Simulation summary

1. InGaZnO4 (amorphous), O atom (bonded to 2 In and 1 Zn; 3.69 Å from the defect) at an O vacancy (charge 0; the missing O was bonded to 1 In, 1 Ga and 1 Zn; nearest metals Ga at 1.7 Å, Zn at 1.8 Å, In at 2.4 Å, Zn at 3.2 Å and In at 3.4 Å): r²SCAN (remark: not checked against measurements; a learned potential made the glass; with the core hole its sign may differ) O 1s BE shift (initial state only) vs. mean O BE of the defect-free film -0.45 eV, initial-state oxygen 1s core-electron binding energy minus that of the same atom without the defect 0.07 eV
2. amorphous 1:1:4 indium-gallium-zinc oxide, O atom (bonded to 4 Zn; 3.64 Å from the defect) at an O vacancy holding two H (charge +2; as one H on metal and a hydroxyl; the missing O was bonded to 1 Ga and 2 Zn; nearest metals Ga at 1.8 Å, Zn at 1.9 Å, Zn at 2.9 Å, Ga at 3.3 Å and Zn at 3.4 Å): r²SCAN (remark: not checked against measurements; a learned potential made the glass; without the cell's charged background, about 0.2 eV higher per unit of positive charge; with the core hole its sign may differ) O 1s BE shift (initial state only) vs. mean O BE of the defect-free film -0.42 eV, initial-state oxygen 1s core-electron binding energy minus that of the same atom without the defect 0.03 eV
3. amorphous oxide of In and Zn in the atomic ratio 1:3, O atom (bonded to 3 Zn; to 4 Zn without the defect; 1.86 Å from the defect) at interstitial H (charge +1; as a hydroxyl; nearest metals Zn at 2.5 Å, Zn at 2.5 Å, Zn at 2.6 Å, Zn at 2.6 Å and Zn at 2.6 Å): r²SCAN (remark: not checked against measurements; a learned potential made the glass; includes a lasting rearrangement of the glass; without the cell's charged background, about 0.2 eV higher per unit of positive charge; with the core hole its sign may differ) O 1s BE shift (initial state only) vs. mean O BE of the defect-free film -0.44 eV, initial-state oxygen 1s core-electron binding energy minus that of the same atom without the defect -0.16 eV
4. amorphous 3:1:2 indium-gallium-zinc oxide, O atom (bonded to 3 In and 1 Zn; 3.71 Å from the defect) at an O vacancy holding two H (charge +2; as one H on metal and a hydroxyl; the missing O was bonded to 4 In; nearest metals In at 2.0 Å, In at 2.2 Å, In at 2.3 Å, In at 2.5 Å and Ga at 3.5 Å): r²SCAN (remark: not checked against measurements; a learned potential made the glass; includes a lasting rearrangement of the glass; without the cell's charged background, about 0.2 eV higher per unit of positive charge; with the core hole its sign may differ) O 1s BE shift (initial state only) vs. mean O BE of the defect-free film 0.14 eV, initial-state oxygen 1s core-electron binding energy minus that of the same atom without the defect 0.12 eV
5. amorphous oxide of In and Ga in the atomic ratio 1:1, O atom (bonded to 2 In and 1 Ga; 3.46 Å from the defect) at interstitial H (charge -1; as H on metal; nearest metals Ga at 1.6 Å, In at 1.8 Å, Ga at 3.3 Å, In at 3.3 Å and In at 3.5 Å): r²SCAN (remark: not checked against measurements; a learned potential made the glass; usually not the lowest form at this charge; includes a lasting rearrangement of the glass; without the cell's charged background, about 0.2 eV higher per unit of positive charge; with the core hole its sign may differ) O 1s BE shift (initial state only) vs. mean O BE of the defect-free film -0.53 eV, initial-state oxygen 1s core-electron binding energy minus that of the same atom without the defect -0.15 eV
6. amorphous In-Ga-Zn oxide (In:Ga:Zn = 2:1:1), O atom (bonded to 2 In and 2 Ga; 3.92 Å from the defect) at an O vacancy holding one H (charge -1; as H on metal; the missing O was bonded to 3 In and 1 Zn; nearest metals Ga at 1.6 Å, In at 1.7 Å, In at 2.4 Å, Zn at 3.0 Å and In at 3.6 Å): r²SCAN (remark: not checked against measurements; a learned potential made the glass; metals trap two of the electrons, and in HSE06 such forms are almost never as stable as charge +1; without the cell's charged background, about 0.2 eV higher per unit of positive charge; with the core hole its sign may differ) O 1s BE shift (initial state only) vs. mean O BE of the defect-free film 0.30 eV, initial-state oxygen 1s core-electron binding energy minus that of the same atom without the defect 0.12 eV
7. amorphous oxide of In and Ga in the atomic ratio 1:5, O atom (bonded to 1 In and 2 Ga; 2.64 Å from the defect) at an O vacancy holding one H (charge -1; as H on metal; the missing O was bonded to 3 Ga; nearest metals Ga at 2.1 Å, Ga at 2.2 Å, Ga at 2.3 Å, Ga at 3.1 Å and Ga at 3.7 Å): r²SCAN (remark: not checked against measurements; a learned potential made the glass; metals trap two of the electrons, and in HSE06 such forms are almost never as stable as charge +1; includes a lasting rearrangement of the glass; without the cell's charged background, about 0.2 eV higher per unit of positive charge; with the core hole its sign may differ) O 1s BE shift (initial state only) vs. mean O BE of the defect-free film 0.03 eV, initial-state oxygen 1s core-electron binding energy minus that of the same atom without the defect 0.05 eV
8. amorphous 1:2:1 indium-gallium-zinc oxide, O atom (bonded to 1 In and 2 Ga; 3.75 Å from the defect) at an O vacancy (charge 0; the missing O was bonded to 1 In and 2 Ga; nearest metals In at 1.6 Å, Ga at 1.7 Å, Ga at 2.9 Å, In at 3.1 Å and Zn at 3.4 Å): r²SCAN (remark: not checked against measurements; a learned potential made the glass; includes a lasting rearrangement of the glass; with the core hole its sign may differ) O 1s BE shift (initial state only) vs. mean O BE of the defect-free film 0.24 eV, initial-state oxygen 1s core-electron binding energy minus that of the same atom without the defect -0.33 eV